Calculated properties

Crystal  System  Functional  Remark  σ_surf along the 7.43 Å cell vector (tension-positive convention) [N/m]  Transverse surface stress (90° to the 7.43 Å cell axis, tensile > 0) [N/m]  Surface shear stress magnitude along the 7.43 Å cell vector [N/m]
a free-standing (111) film of 5 cation layers cut from cubic P-43m ZrO2  at +3% biaxial strain, bare, held to its symmetry  r²SCAN+rVV10  not checked against measurements; keeps its phase only while its symmetry is held  4.80  4.80  0.00